Computed values

Q: What does r2SCAN+rVV10 give for Pt(111) (Fm-3m) on a MoTe2(001) (P21/m) substrate?
A: The work of separation is 1.48 J/m², the shortest distance across is 2.63 Å and the contact potential is 0.971 eV.

Task: estimate the HSE06 with r2SCAN's spin-orbit shift result for MgPSe3 on MgAl2S4.
Answer: calculated lower sheet's gap 3.02 eV and calculated upper sheet's gap 3.04 eV

Task: estimate the r2SCAN+rVV10 result for ScGe(111) (Cmcm) on a GdScO3(100) (Pnma) substrate, coincidence cell 2.
Answer: shortest distance across 2.00 Å and interface dipole 1.27 eV

Task: estimate the HSE06 + SOC result for the junction between AlxGa1−xAs (x = 0.375) and AlAs, pseudomorphic on AlAs(001).
Answer: electron barrier from the first layer into the second -0.173 eV, hole barrier from the first layer into the second 0.379 eV, calculated first layer's gap 1.79 eV and calculated second layer's gap 1.99 eV

Q: What does r2SCAN+rVV10 give for PrAlO3(11-20) (R-3c) on a Si2N2O(110) (Cmc21) substrate, coincidence cell 2?
A: The work of separation is 1.85 J/m², the shortest distance across is 1.67 Å and the interface dipole is -0.667 eV.

Q: What does r2SCAN+rVV10 give for P63/mmc Ti(0001) on Cmcm DyCl3(010), fit 2 (remark: this method failed a lab check: work of separation)?
A: The work of separation is 0.573 J/m².

Q: What does r2SCAN+rVV10 give for Rh(111) on an Al2O3(0001) (corundum type) substrate?
A: The spacing is 2.17 Å.

Q: What does r2SCAN+rVV10 give for ZrTe2(0001) (P-3m1) on a BaTiO3(100) (Amm2) substrate (remark: this method failed a lab check: work of separation)?
A: The work of separation is 0.410 J/m².

Q: What does r2SCAN+rVV10 give for PtSe2(0001) (P-3m1) on a MnAs(10-10) (P63/mmc) substrate, coincidence cell 2?
A: The work of separation is 0.398 J/m², the shortest distance across is 2.64 Å and the contact potential is 0.0331 eV.

Q: What does r2SCAN+rVV10 give for Ba2ZnN2(001) (I4/mmm) on a LiRhO2(10-14) (R-3m) substrate?
A: The work of separation is 1.33 J/m², the shortest distance across is 2.17 Å and the interface dipole is -3.04 eV.

Task: estimate the r2SCAN+rVV10 result for Ca2Ga2O5(010) (Ima2) on a FeAs2(010) (Pnnm) substrate.
Answer: work of separation 0.977 J/m², shortest distance across 1.96 Å and interface dipole -0.920 eV

Task: estimate the r2SCAN+rVV10 result for I4/mmm HfH2(112) on I41/amd HfSiO4(110), fit 2 (remark: this method failed a lab check: work of separation).
Answer: work of separation 1.39 J/m²

Q: What does r2SCAN+rVV10 with HSE06 band edges give for the Ru(10-10)/1L-SnS junction (remark: the sheet didn't stay whole; this method failed a lab check: a barrier's change between two contacts, against spectra)?
A: The electron barrier is 0.377 eV and the hole barrier is 1.76 eV.

As measured, Ag on ZrO2 has a work of adhesion of 0.43 J/m² (liquid metal).
Task: estimate the r2SCAN+rVV10 result for Ag(001) on a ZrO2(210) (polar orthorhombic hafnia type) substrate (remark: this method failed a lab check: a work of adhesion's change between two substrates).
Answer: work of separation 0.860 J/m², work of adhesion (at most twice the metal's surface energy) 0.860 J/m² and contact angle 110 degrees

Q: What does r2SCAN+rVV10 give for F-43m GaSb(110) on R-3 CaSnO3(01-12)?
A: The work of separation is 0.660 J/m², the shortest distance across is 1.93 Å and the interface dipole is 1.01 eV.

Q: What does r2SCAN+rVV10 with HSE06 band edges give for CdSiAs2(110) (I-42d) covered by CaSnO3(10-14) (R-3)?
A: The valence offset (film less substrate) is -3.09 eV and the conduction offset (film less substrate) is 0.257 eV.

Q: What does HSE06 + SOC give for ZnSe0.6875Te0.3125/Cd0.6875Mg0.3125S0.9375Se0.0625 on ZnSe(001)?
A: The electron barrier from the first layer into the second is -0.547 eV, the hole barrier from the first layer into the second is 1.29 eV, the calculated first layer's gap is 1.83 eV and the calculated second layer's gap is 2.58 eV.

Q: What does r2SCAN+rVV10 with HSE06 band edges give for Pnnm PtGe2(010) on R-3m Ge4As2Te7(0001) (remark: this method failed a lab check: a barrier's change between two metals on one substrate)?
A: The hole barrier is 0.134 eV.

Q: What does r2SCAN+rVV10 with HSE06 band edges give for Fm-3m Mg2Ge(111) on P42/mbc PdSe(100)?
A: The valence offset (film less substrate) is 0.475 eV and the conduction offset (film less substrate) is -0.0125 eV.

Task: estimate the r2SCAN+rVV10 with HSE06 band edges result for the Nb3Te4(10-10) (P63/m)/Te(10-10) (P3121) interface (remark: this method failed a lab check: a barrier's change between two metals on one substrate).
Answer: electron barrier 0.144 eV and hole barrier 0.268 eV

Task: estimate the r2SCAN+rVV10 result for SiS2(010) (Ibam) on a ZrO2(001) (P42/nmc) substrate.
Answer: work of separation 0.190 J/m², shortest distance across 3.10 Å and interface dipole -0.131 eV

Q: What does r2SCAN+rVV10 with HSE06 band edges give for CuGaS2(103) (I-42d) covered by FeP2(010) (Pnnm)?
A: The valence offset (film less substrate) is -0.450 eV and the conduction offset (film less substrate) is -1.02 eV.

Q: What does r2SCAN+rVV10 with HSE06 band edges give for the TiSi2(021) (Cmcm)/La2Zr2O7(110) (Fd-3m) interface (remark: this method failed a lab check: a barrier's change between two metals on one substrate)?
A: The electron barrier is 1.68 eV and the hole barrier is 3.86 eV.

Q: What does r2SCAN+rVV10 give for TiN(100) (Fm-3m) on a Cu(110) (Fm-3m) substrate, coincidence cell 3?
A: The work of separation is 1.87 J/m², the shortest distance across is 1.96 Å and the contact potential is -1.68 eV.

Task: estimate the r2SCAN+rVV10 with HSE06 band edges result for GaN(11-20) (P63mc) covered by K2Te(111) (Fm-3m).
Answer: valence offset (film less substrate) 0.919 eV and conduction offset (film less substrate) 0.501 eV

Task: estimate the r2SCAN+rVV10 result for GaTe on ZrS3.
Answer: binding energy 14.3 meV/Å², spacing 3.63 Å and interface dipole -0.0789 eV

Q: What does r2SCAN+rVV10 give for I4/mmm Pt2Si(101) on Fm-3m Cu(110), fit 2?
A: The work of separation is 3.28 J/m², the shortest distance across is 2.35 Å and the contact potential is 0.563 eV.

Q: What does r2SCAN+rVV10 give for an antimonene/SnS2 van der Waals heterostructure (remark: unreliable, as it has next to no gap)?
A: The binding energy is 11.5 meV/Å², the spacing is 3.61 Å and the interface dipole is -0.0517 eV.

Task: estimate the r2SCAN+rVV10 result for SmSF(001) (P4/nmm) on a NaCl(100) (Fm-3m) substrate, coincidence cell 2.
Answer: work of separation 0.229 J/m², shortest distance across 3.01 Å and interface dipole 0.747 eV

Q: What does r2SCAN+rVV10 give for PbS(110) (Fm-3m) on a ZnSnAs2(110) (I-42d) substrate, coincidence cell 2?
A: The work of separation is 0.998 J/m², the shortest distance across is 2.43 Å and the interface dipole is -0.732 eV.

Task: estimate the r2SCAN+rVV10 result for KMgF3(100) (Pm-3m) on a BiOBr(001) (P4/nmm) substrate.
Answer: work of separation 0.321 J/m², shortest distance across 2.94 Å and interface dipole 0.516 eV

Q: What does r2SCAN with HSE06 band edges give for the amorphous Al2O3–CaNi interface (remark: a learned potential made the glass; doubtful)?
A: The hole barrier is 5.06 eV.